Calculated properties

[rev-vdW-DF2] surface step Si₃H₈* + Br* → SiH₃SiH₂SiH₂* + HBr* on Si-terminated tetragonal WSi₂(112) with 6.4 Br per nm² already adsorbed, simulation cell of 1.24 nm² in the surface plane (remark: the layer has a lower arrangement that the search missed; the barrier may be too high, as the path starts above the reactants' lowest state; the surface itself rearranges; the layer rearranges into a higher form than its reference, and a lower one may exist): stretched Si-H bond length in the TS geometry (bond breaking) = 1.80 Å, TS H···Br distance (bond formation) = 1.77 Å, imaginary frequency of the transition state (magnitude, rigid slab) = 562 cm-1, transition-state net Bader charge of the adsorbate = -0.18 e, E_ZPE(TS) − E_ZPE(IS) = -0.08 eV
[rev-vdW-DF2] the reaction cyclo[C(CH2CH3)(SiH)CHCHCHCH]* → cyclo[C(CH2CH3)(Si)CHCHCHCH]* + H* on Co/Si-terminated CoSi2(110): stretched Si-H bond length in the TS geometry (bond breaking) = 2.31 Å, imaginary frequency of the transition state (magnitude, rigid slab) = 328 cm-1, transition-state net Bader charge of the adsorbate = 0.24 e, E_ZPE(TS) − E_ZPE(IS) = -0.05 eV
[rev-vdW-DF2] *Si₂H₆ → *SiH₃SiH₂ + *H on Ru(10-15) predosed with silicon to 5.9 atoms nm⁻², simulation cell of 1.35 nm² in the surface plane: stretched Si-H bond length in the TS geometry (bond breaking) = 2.03 Å, imaginary frequency of the transition state (magnitude, rigid slab) = 366 cm-1, transition-state net Bader charge of the adsorbate = 0.35 e, E_ZPE(TS) − E_ZPE(IS) = -0.04 eV
[rev-vdW-DF2] reaction Si3H8* → SiH3SiHSiH3* + H* on Si-terminated PtSi(011) (axes b < a < c) precovered with 4.4 PF3 per nm², simulation cell of 1.58 nm² in the surface plane (remark: the layer has a lower arrangement that the search missed; the search may have missed a lower arrangement of the layer): stretched Si-H bond length in the TS geometry (bond breaking) = 1.68 Å, imaginary frequency of the transition state (magnitude, rigid slab) = 199 cm-1, transition-state net Bader charge of the adsorbate = -0.01 e, E_ZPE(TS) − E_ZPE(IS) = -0.05 eV
[rev-vdW-DF2] Si₂H₆* + Cl* → SiH₃SiH₂* + HCl* over the Co/Si-terminated (100) face of CoSi at an initial Cl coverage of 8.5 nm⁻², simulation cell of 1.17 nm² in the surface plane (remark: the surface itself rearranges; the layer rearranges into a higher form than its reference, and a lower one may exist): stretched Si-H bond length in the TS geometry (bond breaking) = 2.26 Å, TS H···Cl distance (bond formation) = 1.47 Å, imaginary frequency of the transition state (magnitude, rigid slab) = 216 cm-1, transition-state net Bader charge of the adsorbate = -0.02 e, E_ZPE(TS) − E_ZPE(IS) = -0.07 eV
[rev-vdW-DF2] the reaction Si3H8* + F* → SiH3SiH2SiH2* + HF* on Si-terminated C54-TiSi2(111) precovered with 13.2 F per nm², 1.36 nm² cell (remark: the layer has a lower arrangement that the search missed; the barrier may be too high, as the path starts above the reactants' lowest state; the surface itself rearranges; the layer rearranges into a lower form than its reference; the search may have missed a lower arrangement of the layer; may include a further rebuilding of the surface; the layer is metastable): stretched Si-H bond length in the TS geometry (bond breaking) = 1.93 Å, TS H···F distance (bond formation) = 1.11 Å, imaginary frequency of the transition state (magnitude, rigid slab) = 521 cm-1, transition-state net Bader charge of the adsorbate = -0.29 e, E_ZPE(TS) − E_ZPE(IS) = -0.12 eV